Formula	Symmetry	Functional	Remark	ΔE for release of solid I [eV per I atom]
selenium diiodide	P4_2/mnm	optB86b-vdW	the crystal is unstable	-0.166
Cs4I5In	I4	r2SCAN+rVV10	the crystal is unstable	0.49
AgInI4	P2/c	r2SCAN+rVV10	the crystal is unstable	0.28
PdSe2I	Pmma	optB86b-vdW	the crystal is unstable	-0.103